Calculated properties

At the PET-MAD-S 1.6 (machine-learned potential) level, rhombohedral ordered Hg₀.₆Zn₀.₄Se (space group R3m) shows a formation energy of -0.5 eV/atom.
According to PBEsol, tetragonal CoPdSn₄ (space group P4/mmm) has a computed band gap of 0.0 eV.